crystal	symmetry	functional	result
NbGa₃	I4/mmm	GGA-PBE	D_calc 7.79 g/cc; decomposition energy ΔE_d (compound minus competing phases) -19 meV per atom; cohesive energy (E_coh) 4.02 eV atom⁻¹; Fermi-level density of states 0.178 per eV per atom
LaPd₃O₆	C2/m	r²SCAN	volume 14.7 A^3/atom
Lu₂HfO₅	C2/c	GGA-PBE	net spin moment 0.00 μB/atom
MgZn₃S₄	P3m1	r2SCANh	volume 19.6 A^3/atom